DFT results

Task: estimate the DFT (PBEsol) result for the (11$\bar{2}$0) layered LiMoO$_2$ surface (R$\bar{3}$m, no. 166) (t$_{film}$ = 8.3 Å).
Answer: specific surface energy 1.8 J/m^2

Task: estimate the r2SCAN meta-GGA result for the (010) monoclinic Al$_6$As$_4$SbP surface (Cm, no. 8) (t$_{film}$ = 18.4 Å) (remark: doubtful: it includes the strain energy of another functional's geometry).
Answer: specific surface energy 0.9 J/m^2

Task: estimate the PW91 result for the (010) orthorhombic In$_2$AlP$_3$ surface (Imm2, no. 44) (t$_{film}$ = 18.2 Å) (remark: doubtful: it includes the strain energy of another functional's geometry).
Answer: specific surface energy 0.6 J/m^2

Task: estimate the MACE-MPA-0 (machine-learned potential) result for the (100) surface of NiFe (P4/nmm) (3.7 Å film).
Answer: specific surface energy 2.4 J/m^2